Computed values

In3MgBa (No. 119), biaxial ε_∥ = -0.5%, (001) plane by HSE06 => near-Fermi-level density of states (DOS, window half-width ≈ 0.2 eV) 0.264 states/eV per atom, total energy per atom referenced to zero strain 0.332 meV per atom, average in-plane stress (tensile positive) -0.399 GPa
NiCoZr2 (No. 11) by SCAN+rVV10 => near-Fermi-level density of states (DOS, window half-width ≈ 0.2 eV) 0.812 states/eV per atom
InZnSr4 (No. 123), [001] axis strained uniaxially by +2.4% by r2SCAN+SOC => near-Fermi-level density of states (DOS, window half-width ≈ 0.2 eV) 0.790 states/eV per atom, total energy per atom referenced to zero strain 1.935 meV per atom, uniaxial tensile stress (negative in compression) 0.565 GPa
GaTa2C MAX phase, ε = +2.4% along [1-100], all other strain components zero by r2SCAN => near-Fermi-level density of states (DOS, window half-width ≈ 0.2 eV) 0.387 states/eV per atom, total energy per atom referenced to zero strain 8.516 meV per atom, uniaxial tensile stress (negative in compression) 7.702 GPa
AlTi4O2S (No. 187) by LDA => near-Fermi-level density of states (DOS, window half-width ≈ 0.2 eV) 0.709 states/eV per atom
CuIr2Ti (No. 123) by r2SCAN+SOC => near-Fermi-level density of states (DOS, window half-width ≈ 0.2 eV) 0.834 states/eV per atom, average Fermi velocity 2.766 10⁵ m/s
Sc3S4 (I4/mmm) by BEEF-vdW => near-Fermi-level density of states (DOS, window half-width ≈ 0.2 eV) 0.303 states/eV per atom
Pt2RhSc (No. 123), [100] axis strained uniaxially by +2% by PBEsol => near-Fermi-level density of states (DOS, window half-width ≈ 0.2 eV) 0.826 states/eV per atom, average Fermi velocity 4.244 10⁵ m/s, total energy per atom referenced to zero strain 4.147 meV per atom, uniaxial tensile stress (negative in compression) 4.473 GPa
Ag2ZrY (No. 38) by r2SCAN+SOC => near-Fermi-level density of states (DOS, window half-width ≈ 0.2 eV) 1.184 states/eV per atom, average Fermi velocity 2.048 10⁵ m/s
InTi2 (No. 63), biaxial ε_∥ = -2.25%, (001) plane by HSE06 => near-Fermi-level density of states (DOS, window half-width ≈ 0.2 eV) 0.465 states/eV per atom, total energy per atom referenced to zero strain 17.27 meV per atom, average in-plane stress (tensile positive) -7.141 GPa
InNi2Zn (No. 194) by r2SCAN => near-Fermi-level density of states (DOS, window half-width ≈ 0.2 eV) 0.548 states/eV per atom
CdPt3 (No. 65), at the lattice parameters of Pt3In by r2SCAN-L => near-Fermi-level density of states (DOS, window half-width ≈ 0.2 eV) 0.791 states/eV per atom, average Fermi velocity 4.265 10⁵ m/s
CuTi2Ge (No. 123), biaxial ε_∥ = +0.5%, (001) plane by PBEsol => near-Fermi-level density of states (DOS, window half-width ≈ 0.2 eV) 1.002 states/eV per atom, average Fermi velocity 2.608 10⁵ m/s, total energy per atom referenced to zero strain 0.299 meV per atom, average in-plane stress (tensile positive) 0.581 GPa
Sc4PSe3 (Pm-3m), +2% biaxial strain in the (111) plane, other dimensions held by HSE06 => near-Fermi-level density of states (DOS, window half-width ≈ 0.2 eV) 0.488 states/eV per atom, total energy per atom referenced to zero strain 10.22 meV per atom, average in-plane stress (tensile positive) 3.966 GPa
Mg4CuIr (No. 123), at the lattice parameters of IrCuIn4 by OFR2 => near-Fermi-level density of states (DOS, window half-width ≈ 0.2 eV) 0.347 states/eV per atom
BaCdPt2Ga (I-4m2) by OFR2 => near-Fermi-level density of states (DOS, window half-width ≈ 0.2 eV) 0.477 states/eV per atom